DFT results

Calculations on the formation of Al(CH3CH(CH2)CH3)2* and acac* from (acac)Al(CH3CH(CH2)CH3)2* on RuAl(110) terminated by both Al and Ru atoms (acac: acetylacetonate) with optB88-vdW//rev-vdW-DF2 (remark: this method puts whole depositions too far uphill) yield a reaction energy (each species adsorbed separately) of 0.36 eV.
Calculations on the step in which adsorbed NiHCl and adsorbed H react to give adsorbed NiCl and adsorbed H2 on Ni(111) with r2SCAN+rVV10//rev-vdW-DF2 (remark: this method puts whole depositions too far uphill) yield a reaction energy (each species adsorbed separately) of 1.06 eV.
Calculations on the etch step *SH + *SH → *S + H2S(g) (H2S forming from SH and a neighbouring SH; once the site has reacted with 2 HBr) on bare zinc-blende ZnS(110) (1.22 nm² cell) with ωB97M-V//r2SCAN+rVV10 (remark: not checked against measurements; the initial surface may have a lower form) yield a reaction energy (to the separated products) of 0.98 eV and a reaction energy (to the adsorbed products, before desorption) of 0.07 eV.
Calculations on the reaction Co(acac)3* → Co(acac)2* + acac* on Co/Si-terminated CoSi2(110) (acac: acetylacetonate) with optB88-vdW//rev-vdW-DF2 (remark: this method puts whole depositions too far uphill) yield a reaction energy (each species adsorbed separately) of -2.11 eV.
With rev-vdW-DF2//r2SCAN+rVV10, we obtain for the etch step *TaO + *Cl → TaOCl(g) (the Ta is an adatom, and takes Cl from the terrace) on Ta(110) with 4.9 Cl per nm² on its terrace (1.23 nm² cell) (remark: not checked against measurements; its electronic state is in doubt) a reaction energy (to the adsorbed product in its lowest form found) of -0.23 eV.
With r2SCAN on r2SCAN+rVV10 geometries, we obtain for the reaction Se-Se + HCl → Se-Cl + H-Se of one molecule with one Se-Se bond in glassy As2Se3 (one 2.36 Å site chosen for a low transition-state energy, attacked Se having 1 Se and 1 As nearest neighbours, leaving Se having 1 Se and 1 As, at an angle of 99° to the bond) (remark: the same calculation in r2SCAN+rVV10 missed its lab check on reaction energies; a learned potential made the glass) a reaction energy (from the free gas and the empty glass, negative if favourable) of 0.82 eV.
With r2SCAN+rVV10//rev-vdW-DF2, we obtain for cleavage of SiH2Cl2* into SiH2Cl* + Cl* on a tetragonal WSi2(112) slab terminated by Si and pre-covered by 4.0 N(CH3)2 per nm² (slab area 1.24 × 10⁻¹⁴ cm² per cell) (remark: not checked against measurements) a reaction energy (each species adsorbed separately) of -0.83 eV.
Calculations on the reaction OH* → O* + H* (decomposition of an adsorbed fragment; the group's H moves to a surface N atom that is three or more bonds from its site, and its O atom bonds to a surface In atom that is two bonds from its site) at two bonded surface atoms (In-OH and N-H) on otherwise uncovered (10-10) surface of InN (slab model with a 1.61 nm² lateral cell) with r2SCAN+rVV10 (remark: not checked against measurements) yield a reaction energy of 0.24 eV and a reaction energy (to the product, at the best site found) of -0.18 eV.
Calculations on the reaction Si2H6(g) → SiH3* + SiH3* (dissociative adsorption; SiH3 goes to the N atom and SiH3 to the Al atom) at two top atoms that face each other across a trough (bare Al and bare N) on clean AlN(10-10) (1.23 nm² cell) with rev-vdW-DF2//r2SCAN+rVV10 (remark: not checked against measurements; other bonds change too; the product isn't quite the equation's) yield a reaction energy (from the separated reactants to the product) of -2.01 eV.
With RPBE//rev-vdW-DF2, we obtain for the reaction Hf(cyclo[CCHCHCHCH])(Cp)* → Hf(cyclo[CCHCHCHCH])* + (Cp)* on Hf/N-terminated HfN(100) (remark: this method puts whole depositions too far uphill) a reaction energy (each species adsorbed separately) of 0.70 eV.
With HSE06-D3(BJ)//r2SCAN+rVV10, we obtain for the ligand transfer F* + HI → I* + HF, which hands I to a top Ga atom (originally bonded to 5 F) on GaF3(01-12) at its fivefold site (2.01 nm² cell) (remark: not checked against measurements; the product has a lower form) a reaction energy (from the separated reactants to the separated products) of 0.43 eV and a desorption energy of the gaseous product of 0.59 eV.
With RPBE//r2SCAN+rVV10, we obtain for the etch step *TiBr + *Br → TiBr2(g) (the Ti is an adatom, and takes Br from the terrace) on Ti(0001) + 0.8 Br nm⁻² (terrace) (periodic surface cell, 1.19 nm² in area) (remark: not checked against measurements; its electronic state is in doubt; r2SCAN+rVV10's magnetism here may be an artefact) a reaction energy (to the adsorbed product in its lowest form found) of -0.05 eV.